Computed values

compound & space group & functional & product of resistivity and electron mean free path along the c direction [10⁻¹⁶ Ω m²] \\
\hline
CdHfZn₄ & P6/mmm & r2SCAN & 11.61 \\